Simulation summary

compound; case; functional; interatomic distance between bonded cerium and bromine atoms [angstrom]; d_min(Ce–OH2) [angstrom]; longest Ce–OH2 bond length [angstrom]
aqueous [CeBr(H2O)8]³⁺ ion; tricapped trigonal prismatic, singlet; B3LYP-D4/C-PCM with no outer waters; 2.818; 2.435; 2.515